r2SCAN molecular dynamics run on chlorinated monoclinic HfO2(-111), with 2.3 terminal Cl and 6.9 bridging Cl per nm², recoil ejection of HfCl from the surface, kick along the outward normal to the group HfCl as a whole with ligands that it shared with its neighbours, which has 6 Hf-O, 1 Hf-Cl and 1 Cl-Hf bonds to the surface and whose Hf lies 2.88 Å below the highest atom, 1.31 nm² cell at 0 K, one trajectory after a recoil of 15.58 eV, the departing fragment being the kicked atoms with any ligands that hung on them, less any that have broken away (remark: may be off, as the trajectory didn't conserve energy well) finished: force pulling the departing fragment back (at 344.68 fs) = 1.07 eV/Å, force pulling the departing fragment back (at 392.68 fs) = -1.23 eV/Å
r2SCAN molecular dynamics run on reconstructed amorphous SiO₂ with free OH, plus 5.5 HF per nm², recoil ejection of SiF2 from the surface, one trajectory at 0 K in a 1.45 nm² cell, SiF₂ recoiling as a unit along the outward normal with 19.89 eV, with 2 Si-O bonds to the surface and Si 2.10 Å under the highest atom, departing fragment: kicked atoms with clinging ligands, less any broken away (remark: a learned potential made the glass) finished: force pulling the departing fragment back (at 7.09 fs) = 6.28 eV/Å, force pulling the departing fragment back (at 14.27 fs) = 6.99 eV/Å, force pulling the departing fragment back (at 22.92 fs) = 6.82 eV/Å, force pulling the departing fragment back (at 32.37 fs) = 4.96 eV/Å, force pulling the departing fragment back (at 44.34 fs) = 3.73 eV/Å, force pulling the departing fragment back (at 57.84 fs) = 3.16 eV/Å
r2SCAN molecular dynamics run on fluorinated bixbyite In2O3(111), with 10.1 F per nm², recoil ejection of InF from the surface, kick along the outward normal to the group InF as a whole with ligands that it shared with its neighbours, which has 2 In-O, 3 In-F and 1 F-In bonds to the surface and whose In lies 1.32 Å below the highest atom, 1.78 nm² cell at 0 K, one trajectory after a recoil of 11.77 eV, the departing fragment being the kicked atoms with any ligands that hung on them, less any that have broken away finished: force pulling the departing fragment back (at 120.39 fs) = 3.44 eV/Å, force pulling the departing fragment back (at 155.01 fs) = 1.44 eV/Å, force pulling the departing fragment back (at 189.98 fs) = -0.17 eV/Å
r2SCAN molecular dynamics run on monolayer of MoS2, then modified (S replaced by 2 O: 2.9 per nm²), recoil ejection of MoO from the surface, 9.188 eV recoil of MoO as a whole along the outward surface normal, 1 Mo-S and 3 Mo-O bonds to the surface, Mo 1.53 Å below the highest atom, 1.40 nm² cell, 0 K, single trajectory, departing fragment = kicked atoms plus any ligands still attached, minus any atoms that broke away finished: force pulling the departing fragment back (at 148.9 fs) = 1.30 eV/Å, force pulling the departing fragment back (at 184.9 fs) = 0.74 eV/Å, force pulling the departing fragment back (at 232.89 fs) = -0.69 eV/Å, force pulling the departing fragment back (at 274.89 fs) = 1.19 eV/Å